DFT results

[HISS] self-trapped holes (a peroxide at charge +2) in amorphous InGaZnO4 of low density (5.24 g/cm³), on atoms within a few Å of an O site at the top of the valence band, originally bonded to Ga at 1.81 Å, Zn at 1.93 Å, Zn at 1.95 Å (remark: a learned potential made the glass; not checked against measurements, and a related check on crystals missed; one site in one model): (2+/0) defect level below the bottom of the conduction band = 2.48 eV, (2+/0) defect level above the top of the valence band = 0.90 eV